First-principles data

Task: estimate the r²SCAN+rVV10 with HSE06 band edges result for I-42d MgSiAs2(001)/F-43m InP(100), coincidence cell 2 (remark: not checked against measurements).
Answer: VBM of MgSiAs2 relative to InP 0.08 eV

Task: estimate the r²SCAN+rVV10 with HSE06 band edges result for P-3m1 SrMg2Bi2(10-11)/R-3m B(10-11) (remark: this method missed its lab check).
Answer: VBM of SrMg2Bi2 relative to B 0.10 eV

Task: estimate the r²SCAN+rVV10 with HSE06 band edges result for Fm-3m Rb2SnCl6(110)/Pm-3m Ca3BiN(110) (remark: this method missed its lab check).
Answer: VBM of Rb2SnCl6 relative to Ca3BiN -3.86 eV and CBM of Rb2SnCl6 relative to Ca3BiN -0.69 eV

Task: estimate the r²SCAN+rVV10 with HSE06 band edges result for Fm-3m HfO2(111) on 6H SiC(0001)B.
Answer: VBM of HfO2 relative to SiC -4.04 eV and CBM of HfO2 relative to SiC -1.52 eV

Q: What does r²SCAN+rVV10 with HSE06 band edges give for Cm AlGa3N4(010) [wurtzite (11-20)] on Pnnm FeSe2(001)?
A: The VBM of AlGa3N4 relative to FeSe2 is -1.09 eV and the CBM of AlGa3N4 relative to FeSe2 is 1.09 eV.

Task: estimate the r²SCAN+rVV10 with HSE06 band edges result for Pnnm FeSe2(001) on C2/c SnNb2O6(100).
Answer: VBM of FeSe2 relative to SnNb2O6 0.81 eV and CBM of FeSe2 relative to SnNb2O6 -0.11 eV

Q: What does r²SCAN+rVV10 with HSE06 band edges give for I-42d CuAlTe2(110)/Pnma SnS(100) (remark: this method missed its lab check)?
A: The VBM of CuAlTe2 relative to SnS is -0.20 eV.

Q: What does r²SCAN+rVV10 with HSE06 band edges give for I-42d ZnCN2(110)/Pbca ZnSb(010)?
A: The VBM of ZnCN2 relative to ZnSb is -2.53 eV and the CBM of ZnCN2 relative to ZnSb is 1.82 eV.

Task: estimate the r²SCAN+rVV10 with HSE06 band edges result for P63/mmc LaSeF(10-10) on Fd-3m ZnAl2O4(100) (remark: this method missed its lab check).
Answer: VBM of LaSeF relative to ZnAl2O4 1.25 eV and CBM of LaSeF relative to ZnAl2O4 -2.34 eV

Q: What does HSE06 give for P-4m2 AlInAs2(001) [zincblende (100)] on I-42d MgGeAs2(001) (remark: not checked against measurements)?
A: The VBM of AlInAs2 relative to MgGeAs2 is -0.01 eV and the CBM of AlInAs2 relative to MgGeAs2 is -0.12 eV.

Q: What does r²SCAN+rVV10 with HSE06 band edges give for R-3 CrGeTe3(0001)/P63mc CdS(10-10)?
A: The VBM of CrGeTe3 relative to CdS is 0.78 eV and the CBM of CrGeTe3 relative to CdS is -0.85 eV.

Task: estimate the r²SCAN+rVV10 with HSE06 band edges result for Cmc21 Bi2SiO5(110)/Pm-3m SrTiO3(110) (remark: this method missed its lab check).
Answer: VBM of Bi2SiO5 relative to SrTiO3 0.05 eV and CBM of Bi2SiO5 relative to SrTiO3 0.37 eV

Task: estimate the r²SCAN+rVV10 with HSE06 band edges result for P4/nmm BiOF(001)/Ia-3 Lu2O3(100) (remark: this method missed its lab check).
Answer: VBM of BiOF relative to Lu2O3 -0.08 eV and CBM of BiOF relative to Lu2O3 -1.71 eV

Task: estimate the r²SCAN+rVV10 with HSE06 band edges result for Fm-3m MgSe(100)/Pm-3m K3AuO(100).
Answer: VBM of MgSe relative to K3AuO 1.43 eV and CBM of MgSe relative to K3AuO 2.56 eV

Q: What does r²SCAN+rVV10 with HSE06 band edges give for Cmcm CaPtO3(010) on R-3m YOF(0001)?
A: The VBM of CaPtO3 relative to YOF is 4.21 eV and the CBM of CaPtO3 relative to YOF is 0.65 eV.

Task: estimate the r²SCAN+rVV10 with HSE06 band edges result for P3121 Te(10-10)/I4mm Pb2ZrTiO6(110) [perovskite (100)].
Answer: VBM of Te relative to Pb2ZrTiO6 1.28 eV and CBM of Te relative to Pb2ZrTiO6 -1.47 eV

Q: What does r²SCAN+rVV10 with HSE06 band edges give for I4/mmm CaO2(001)/Pnma Cd2GeAs4(001)?
A: The VBM of CaO2 relative to Cd2GeAs4 is -1.82 eV and the CBM of CaO2 relative to Cd2GeAs4 is 2.46 eV.

Q: What does r²SCAN+rVV10 with HSE06 band edges give for Fd-3m C(100) on Pnma SrSnO3(010)?
A: The VBM of C relative to SrSnO3 is 1.50 eV and the CBM of C relative to SrSnO3 is 3.23 eV.

Task: estimate the r²SCAN+rVV10 result for I-42d ZnGeP2(101)/I-42d CuGaS2(101), coincidence cell 2 (remark: this method missed its lab check).
Answer: VBM of ZnGeP2 relative to CuGaS2 0.06 eV and CBM of ZnGeP2 relative to CuGaS2 0.17 eV

Q: What does r²SCAN+rVV10 with HSE06 band edges give for R-3m NaYS2(0001)/R3m GeTe(11-20) (remark: this method missed its lab check)?
A: The VBM of NaYS2 relative to GeTe is 0.03 eV.

Q: What does r²SCAN+rVV10 with HSE06 band edges give for P4/nmm Bi2OS2(001)/I-4 Cu2ZnGeTe4(001)?
A: The VBM of Bi2OS2 relative to Cu2ZnGeTe4 is -0.41 eV and the CBM of Bi2OS2 relative to Cu2ZnGeTe4 is -0.07 eV.

Task: estimate the r²SCAN+rVV10 with HSE06 band edges result for P-4m2 CdZnTe2(112) [zincblende (110)]/I-42d SiO2(100).
Answer: VBM of CdZnTe2 relative to SiO2 4.46 eV and CBM of CdZnTe2 relative to SiO2 -1.84 eV

Q: What does r²SCAN+rVV10 with HSE06 band edges give for F-43m ZnTe(110)/C2/m BiSe2(100)?
A: The VBM of ZnTe relative to BiSe2 is -0.27 eV and the CBM of ZnTe relative to BiSe2 is 1.06 eV.

Task: estimate the r²SCAN+rVV10 with HSE06 band edges result for P3221 SiO2(10-10)/R-3 La4Ti3O12(0001).
Answer: VBM of SiO2 relative to La4Ti3O12 -1.71 eV and CBM of SiO2 relative to La4Ti3O12 1.66 eV